Within DFT-HSE06, a neutral Be-on-As antisite in K2Be2AsP (P-6m2) (24-atom cell) (remark: doubtful: the moment doesn't fit the electron count, so bands are partly filled on this k-mesh) is found to have a calculated gap between filled and empty levels of 0.000 eV, a net spin moment of the cell of 1.5 μB and a largest spin moment on one atom of 0.213 μB. ordered Ta$_{0.25}$Nb$_{0.75}$N (Pmm2, #25) was studied in HSEsol, where its calculated gap between filled and empty levels equals 0.000 eV. A neutral Ga interstitial in Ga2Al3AsSb4 (Cm) (30-atom cell) was studied in DFT-PBEsol (remark: doubtful: the moment doesn't fit the electron count, so bands are partly filled on this k-mesh), where its calculated gap between filled and empty levels equals 0.000 eV. Within DFT (LDA), calcite-type CoCO$_3$ (remark: not the ground state) is found to have a calculated gap between filled and empty levels of 0.000 eV. An In$_\text{Ge}$ center in ordered Ge$_{0.25}$Si$_{0.75}$ (Pmc2$_1$, #26) (1 in 8) was studied in DFT-PBEsol, where its calculated gap between filled and empty levels equals 0.000 eV. A substitutional vanadium impurity at the Sn site in stannite-type Cu$_2$ZnSnSe$_4$ (1 in 4) was studied in vdW-DF-cx, where its calculated gap between filled and empty levels equals 0.000 eV. A V$_\text{C}^{×}$ center in Ge$_5$C$_3$ (P$\bar{4}$3m, #215) (32-atom cell) was studied in DFT-r2SCAN, where its calculated gap between filled and empty levels equals 0.186 eV. A Sn$_\text{Pb}$ center (next to 2 S and 4 Se) in ordered PbS$_{0.5}$Se$_{0.5}$ (P4mm, #99) (1 in 16) was studied in DFT-PBEsol, where its calculated gap between filled and empty levels equals 0.000 eV. An In$_\text{Hg}$ center in ordered Cd$_{0.5}$Hg$_{0.5}$Te (R3m, #160) (1 in 7) was studied in DFT-PBEsol, where its calculated gap between filled and empty levels equals 0.000 eV. Within PBEsol0, a Mg$_\text{Si}$ center (site 1 of 7) in ordered Ge$_{0.125}$Si$_{0.875}$ (R3m, #160) (1 in 28) is found to have a calculated gap between filled and empty levels of 0.000 eV. A Bi$_\text{Sn}$ center in SnSi$_2$CGe$_2$ (P3m1, #156) (1 in 4) was studied in PBE0, where its calculated gap between filled and empty levels equals 0.000 eV. Within r2SCAN+rVV10, Sn$_2$Sb$_2$Te$_5$ (R3m, #160) is found to have a calculated gap between filled and empty levels of 0.000 eV.